[PET-OMat-S (machine-learned potential)] rhombohedral AsGe4Li4P3 (No. 160): Voigt–Reuss–Hill shear modulus = 29.65 GPa, VRH-averaged elastic modulus E = 69.92 GPa, C11 = 103.4 GPa, C12 = 18.40 GPa, C13 = 14.66 GPa, C33 = 47.39 GPa
[HSE12s+SOC] wolframite-type O4ScTa, -3% axial strain in the [010] direction: calculated smallest direct gap = 6.173 eV, elastic strain energy = 6.372 meV atom⁻¹, tension-positive uniaxial stress = -5.918 GPa
[DFT-PBEsol] cubic PdTa3 (No. 223): polycrystalline Poisson's ratio ν (Hill average) = 0.318, polycrystalline longitudinal sound velocity = 4.670 km s⁻¹, transverse acoustic velocity vT in polycrystalline form = 2.414 km s⁻¹, Debye temperature ΘD from the average sound velocity = 313.4 K
[rigid-ion Morse (force field)] monoclinic Ca2O10SiSnTi2 (No. 5), biaxially strained by +2.25% in the (010) plane: V/N = 13 Å³/atom